crystal	space group	theory	450 nm reflectance [%]	550 nm reflectance [%]	633 nm reflectance [%]	650 nm reflectance [%]
ThPdIn	P$\bar{6}$2m	DFT (r2SCAN)	53	56	59	58
Hf5TaC4	C2/m	DFT (r2SCAN)	39	46	49	49
TbPdAl	Pnma	DFT (r2SCAN)	53	57	58	59
Au2In4Nd	Pnma	DFT (r2SCAN)	66	63	62	62
VFeNiSi	F$\bar{4}$3m	DFT (r2SCAN)	53	51	48	49
Y$_3$GeSe$_2$	P$\bar{3}$m1	DFT (r2SCAN)	32	33	34	33
MgZrPt$_4$Zn$_2$	P4/mmm	DFT (r2SCAN)	49	50	54	55
ordered Sr$_{0.5}$Ca$_{0.5}$Pd	P4/mmm	DFT (r2SCAN)	47	63	68	69
VW$_6$Cr	Cmmm	DFT (r2SCAN)	55	56	58	58
Sn$_4$AsTe$_2$Se	P2/m	r²SCAN+rVV10	71	72	73	73
ZrTiPt6	P63/mmc	DFT (r2SCAN)	62	60	58	57
In$_5$Sn$_2$Bi$_5$	C2/m	r²SCAN+rVV10	77	78	80	80